DFT results

Compound, Space group, Theory, Calculated band gap [eV]
Li2LaYSe4, #10, r2SCAN+D3(BJ), 2.03
MgZn2Hg2Te5, #44, r2SCAN50, 3.57